First-principles data

Within r2SCAN meta-GGA, Rb2S3Si (C2/m, No. 12) is found to have a formation enthalpy of -1.31 eV atom⁻¹.
BiCu16Al15Se16S16 (C2) was studied in r2SCANh, where its formation enthalpy equals -0.86 eV atom⁻¹.
Co2ErFe3 (P6/mmm, No. 191) was studied in r2SCAN meta-GGA, where its formation enthalpy equals -0.12 eV atom⁻¹.
Within r2SCAN meta-GGA, N48RuW7Zr24 (Cm, No. 8) is found to have a formation enthalpy of -1.37 eV atom⁻¹.